formula  space group  case  theory  defect formation enthalpy ΔH_f [eV]
Zr6TiBi2  P31m  neutral Zr(Bi), 27-atom simulation cell, with respect to the elemental phases  PET-MAD-S 1.6 (machine-learned potential)  2.56